DFT results

Nb3Ni5Sb5 [C2]
functional: DFT-r2SCAN
elastic stiffness constant C46: -1.6 GPa

CoH10As4O16 [P-1]
functional: r²SCAN+U+rVV10
electron effective mass at 29° from [111]: 0.47 m₀
electron effective mass at 17° from [1−11]: 0.51 m₀
electron effective mass at 17° from [10−1]: 0.54 m₀

MnInBr2Cl [P21/m]
functional: r²SCAN+U+rVV10
m*h,b: 5.0 m₀
effective mass of holes in the c direction: 5.3 m₀
effective mass of holes normal to the (100) plane: 13 m₀

SrPu(PO4)2 [C2/m]
functional: r²SCAN+U
energy separation between the spin-up and spin-down valence band maxima: 0.17 eV
width of the fully spin-polarized energy window above the CBM: 0.94 eV

ScTaAl4 [F-43m]
functional: DFT-r2SCAN
N_3d(EF) of Sc in states/(eV·Sc atom): 0.12
N_5d(EF) of Ta in states/(eV·Ta atom): 0.37
N_3p(EF) of Al in states/(eV·Al atom): 0.012

Ca2TeI2 [R-3m]
functional: r²SCAN+rVV10
atomic volume: 36.9 Å³/atom

Ni4Rh [I4/mmm]
functional: DFT-r2SCAN
average interband ε₂ between 800 and 2500 nm: 48

MgNiRuP2 [I-4m2]
functional: DFT-r2SCAN
EFG Vzz (P): -2.01 ×10²¹ V/m²
ηQ(P): 0.61